Formula & Symmetry & Method & Incompressibility [GPa] \\
\hline
monoclinic TaZn4PN6 & Cm & DFT (PBEsol) & 169 \\
FrRbAg2TeSe & C2/m & DFT (PBEsol) & 29 \\
intermetallic SrLi$_{2}$PtPb & I4mm, no. 107 & DFT (PBEsol) & 38 \\
strontium hafnium lead oxide Sr$_{4}$HfPbO$_{8}$ & P2/m, no. 10 & DFT (PBEsol) & 111 \\
yttrium lutetium aluminum oxide Y$_{2}$LuAlO$_{6}$ & R$\bar{3}$, no. 148 & DFT (PBEsol) & 144 \\
niobium iridium phosphide NbIrP & P$\bar{6}$2m, no. 189 & DFT (PBEsol) & 264 \\
intermetallic V$_{2}$Al & I4/mmm, no. 139 & DFT (r2SCAN) & 161 \\
CdHgSb$_{4}$S$_{8}$ & C2/m, no. 12 & PET-OMat-S+D3(BJ) (machine-learned potential) & 35 \\
magnesium boride MgB & R$\bar{3}$m, no. 166 & DFT (r2SCAN) & 96 \\
calcium strontium zinc nitride CaSrZnN$_{2}$ & I4mm, no. 107 & DFT (PBEsol) & 78 \\
CsZnSbCl$_{6}$ & P312, no. 149 & DFT (PBEsol) & 16 \\
In$_{2}$Al$_{3}$As$_{3}$Bi$_{2}$ & Imm2, no. 44 & SevenNet-0 (machine-learned potential) & 47 \\
magnesium cadmium tin oxide MgCdSn$_{2}$O$_{6}$ & Pm, no. 6 & MACE-MPA-0 (machine-learned potential) & 100 \\
Pb3Si2 & R-3m & DFT (PBEsol) & 41 \\
cadmium lead selenide Cd$_{3}$PbSe$_{4}$ & Pmmm, no. 47 & PET-OMat-S (machine-learned potential) & 54 \\
yttrium tungsten nitride YWN$_{3}$ & P2$_{1}$/m, no. 11 & DFT (PBEsol) & 95 \\